Calculated properties

When a fluorine atom occupying an oxygen lattice site adjacent to a carbon atom occupying an oxygen lattice site in α-Al₂O₃ (R3̄c, No. 167) (charge +1, spin 1, about C1 symmetry, nucleus: Al with 4 O at 1.80 to 1.91 Å, 1 F at 1.97 Å and 1 C at 2.09 Å, 2.09 Å from the atom with the most spin) is calculated with r2SCAN on HSE06 geometries (remark: the ground state is unsure), the quadrupole coupling constant CQ(²⁷Al) is 9.68 MHz and the net unpaired spin inside the atomic Voronoi polyhedron is 0.071 electrons.

When Hg on Al's site in wurtzite AlN (P63mc) (charge 0, spin 1/2, about C3v symmetry, nucleus: Al with 4 N at 1.89 to 1.92 Å, 7.17 Å from the atom with the most spin) is calculated with DD-PBE0 on HSE06 geometries, the quadrupole coupling constant CQ(²⁷Al) is 2.62 MHz and the net unpaired spin inside the atomic Voronoi polyhedron is 0.003 electrons.